Computed values

GaAlNSb (space group P3m1) by DFT (PBEsol) => volume 18.6 Å³/atom
Cu2CdSnSeS3 (space group P1) by DFT (PBEsol) => volume 21.5 Å³/atom